Calculated properties

Crystal; Symmetry; Case; Theory; Mean separation of the defect's boron atom from 3 neighbouring nitrogen atoms [Å]
wurtzite GaN; P63mc; B on Ga's site next to a vacancy of N, charge +3, Cs symmetry; HSE06 at r2SCAN's lattice; 1.524